Simulation summary

According to PBEsol, Tl2YLuTe3S in Pm, #6 has a v_t (polycrystal) of 1.714 km s⁻¹ and a Debye temperature derived from elastic moduli of 180.8 K.

At the HSE06+D3(BJ) level, Pt5Se6Te4 in P3m1 (+0.75% uniaxial strain along [11-20]) shows a computed bandgap of 0.00 eV.

At the PBEsol level, diindium pentatelluride (In2Te5) in I4/m, #87 (-4.5% (001) biaxial strain) (remark: doubtful) shows a direction-averaged optical dielectric constant of 21.63 and a long-wavelength index of refraction (isotropic average) of 4.651.

According to r2SCAN, NbInMg2O6 in R3, #146 has a mean atomic volume of 11.2 A^3/atom.